formula; system; method; remark; result
non-crystalline TiO2 with 4.1 surface OH groups per square nanometer; "reaction O-H* + Ti(NMe2)4 → O-Ti(NMe2)3* + HNMe2 (Ti(NMe2)4 = tetrakis(dimethylamido)titanium) at a full inhibitor layer of (dimethylamino)trimethylsilane (bound by SiMe3(NMe2) + H* → SiC3H9* + C2H7N; 3.4 per nm²), less one molecule per cell,, lateral cell area 1.46 nm², under 10 Pa of gas"; transition-state theory on r²SCAN+rVV10; "not checked against measurements; one patch of a glass that a learned potential made; with estimated vibrations"; "log10 of the pre-exponential factor for the reaction from the adsorbed state in s⁻¹ at 250 °C 10.5; log10 of the rate constant from the adsorbed state in s⁻¹ at 250 °C 11.4; log10 of the back-reaction rate constant in s⁻¹ at 250 °C 8.4; log10 of the reactive sticking probability at 250 °C -0.3"
clean Ru(0001); reaction APTES → Si(OEt)2(C3H8N)* + OEt* (APTES = (3-aminopropyl)triethoxysilane), lateral cell area 1.01 nm², under 10 Pa of gas; transition-state theory on r²SCAN+rVV10; "this method missed its lab check on sticking probabilities; crowded by its periodic images"; "log10 of the pre-exponential factor for the reaction from the adsorbed state in s⁻¹ at 250 °C 10.8; log10 of the rate constant from the adsorbed state in s⁻¹ at 250 °C 10.6"
amorphous HfO2 with 6.7 OH per nm²; "reaction [C4H9S]* + HfCp2Cl2 → Cl* + [C4H9S]Hf(C5H5)2Cl (HfCp2Cl2 = dichlorobis(cyclopentadienyl)hafnium) at a full inhibitor layer of butanethiol (bound by BuSH + OH* → C4H9S* + H2O; 3.3 per nm²), less one molecule per cell,, 1.19 nm² cell, gas at 10 Pa"; transition-state theory on r²SCAN+rVV10; "not checked against measurements; from a constrained structure, not a true saddle; one patch of a glass that a learned potential made; the constraint may raise the top; the products lie above the transition state; with estimated vibrations"; "log10 of the pre-exponential factor for the reaction from the adsorbed state in s⁻¹ at 250 °C 13.4; log10 of the rate constant from the adsorbed state in s⁻¹ at 250 °C 4.4"
clean W(110); "reaction [C6H13S]* + MoCl5 → Cl* + [C6H13S]MoCl4 at a full inhibitor layer of hexanethiol (bound by HexSH → C6H13S* + ½ H2; 6.1 per nm²), lateral cell area 1.48 nm², under 10 Pa of gas"; transition-state theory on r²SCAN+rVV10; "not checked against measurements; each molecule is taken to wait as the bound ion; from a constrained structure, not a true saddle; the adsorbed precursor is ionized, so this holds only at about one per cell; the top may be a constrained point on the way into the layer; with estimated vibrations"; "log10 of the pre-exponential factor for the reaction from the adsorbed state in s⁻¹ at 400 °C 12.2; log10 of the rate constant from the adsorbed state in s⁻¹ at 400 °C -15.4"
methyl-functionalized amorphous SiO2 (model of SiOCH) with 2.8 Si-CH3/nm² and 1.4 OH/nm²; "reaction [C4H12NSi]* + Ru(PhEt)(Et-chd) → [C4H12NSi]Ru(PhEt)* + Et-chd (Ru(PhEt)(Et-chd) = (1-ethyl-1,4-cyclohexadiene)(ethylbenzene)ruthenium) at a full inhibitor layer of bis(dimethylamino)dimethylsilane (bound by SiMe2(NMe2)2 + H* → SiC4H12N* + C2H7N; 0.7 per nm²), lateral cell area 1.45 nm², under 10 Pa of gas"; transition-state theory on r²SCAN+rVV10; "not checked against measurements; from a constrained structure, not a true saddle; one patch of a glass that a learned potential made; the slab may have a lower form; with estimated vibrations"; "log10 of the pre-exponential factor for the reaction from the adsorbed state in s⁻¹ at 250 °C 12.6; log10 of the rate constant from the adsorbed state in s⁻¹ at 250 °C -14.9"
clean Mo(110); "reaction HfCl4 → HfCl4* (between the inhibitors) at a full inhibitor layer of (dimethylamino)trimethylsilane (bound by SiMe3(NMe2) → SiC5H14N* + ½ H2; 2.0 per nm²), lateral cell area 1.54 nm², under 10 Pa of gas"; transition-state theory on r²SCAN+rVV10; "not checked against measurements; from a constrained structure, not a true saddle; the inhibitors move aside, over an unknown barrier; the top may be a constrained point on the way into the layer; with estimated vibrations"; "log10 of the pre-exponential factor for the reaction from the adsorbed state in s⁻¹ at 250 °C 12.1; log10 of the rate constant from the adsorbed state in s⁻¹ at 250 °C 9.6"
a-MoO3 with 4.1 OH/nm² (Mo native oxide model); reaction O-H* + HfCp2Me2 → O-Hf(C5H5)2Me* + CH4 (HfCp2Me2 = bis(cyclopentadienyl)dimethylhafnium), lateral cell area 1.46 nm², under 10 Pa of gas; transition-state theory on r²SCAN+rVV10; "this method missed its lab check on sticking probabilities; an upper limit; from a constrained structure, not a true saddle; one patch of a glass that a learned potential made; with estimated vibrations"; "log10 of the pre-exponential factor for the reaction from the adsorbed state in s⁻¹ at 250 °C 12.3; log10 of the rate constant from the adsorbed state in s⁻¹ at 250 °C 5.7"
non-crystalline Ta2O5 with 4.7 surface OH groups per square nanometer; "reaction MoCl5 → MoCl4* + Cl* at a full inhibitor layer of butylphosphonic acid (bound by BuPO3H2 + OH* → PC4H10O3* + H2O; 4.7 per nm²), lateral cell area 1.27 nm², under 10 Pa of gas"; transition-state theory on r²SCAN+rVV10; "not checked against measurements; from a constrained structure, not a true saddle; one patch of a glass that a learned potential made; the slab has a lower form; with estimated vibrations"; "log10 of the pre-exponential factor for the reaction from the adsorbed state in s⁻¹ at 400 °C 12.8; log10 of the rate constant from the adsorbed state in s⁻¹ at 400 °C -26.9"